According to r2SCAN+rVV10 with HSE06 band edges, F-43m CdTe(111)B on Imm2 SrSi6N8(010), fit 2 has a barrier height for holes going from CdTe to SrSi6N8 of 1.23 eV and a barrier height for electrons going from SrSi6N8 to CdTe of -1.92 eV.

According to r2SCAN+rVV10 with HSE06 band edges, P212121 BaGeO3(001) on R-3m RbPrSe2(0001) (remark: 4f levels left out) has a barrier height for holes going from BaGeO3 to RbPrSe2 of -3.93 eV and a barrier height for electrons going from RbPrSe2 to BaGeO3 of -0.937 eV.

At the r2SCAN+rVV10 with HSE06 band edges level, the P6_3mc ZnO(11-20)/Pca2_1 ZrO2(210) heterointerface shows a barrier height for holes going from ZnO to ZrO2 of 0.666 eV and a barrier height for electrons going from ZrO2 to ZnO of -2.31 eV.

According to r2SCAN+rVV10 with HSE06 band edges, the Fm-3m Li2O(111)/P-3m1 MgO2H2(0001) heterointerface has a barrier height for holes going from Li2O to MgO2H2 of 1.21 eV and a barrier height for electrons going from MgO2H2 to Li2O of 1.33 eV.

At the r2SCAN+rVV10 with HSE06 band edges level, the P-3m1 PtS2(0001)/F-43m CdTe(111)B heterointerface shows a barrier height for holes going from PtS2 to CdTe of -0.852 eV and a barrier height for electrons going from CdTe to PtS2 of -0.944 eV.

At the r2SCAN+rVV10 with HSE06 band edges level, the F-43m CdS(110)/Fm-3m PbS(110) heterointerface, fit 2 shows a barrier height for holes going from CdS to PbS of -1.39 eV and a barrier height for electrons going from PbS to CdS of 0.281 eV.

At the r2SCAN+rVV10 with HSE06 band edges level, the F-43m InP(111)B/P-3m1 Li2CeP2(0001) heterointerface shows a barrier height for holes going from InP to Li2CeP2 of 0.575 eV and a barrier height for electrons going from Li2CeP2 to InP of 0.522 eV.

At the r2SCAN+rVV10 with HSE06 band edges level, the P4_2/m La2Pd2O5(100)/I-42d CuBS2(101) heterointerface shows a barrier height for holes going from La2Pd2O5 to CuBS2 of -0.536 eV and a barrier height for electrons going from CuBS2 to La2Pd2O5 of -0.412 eV.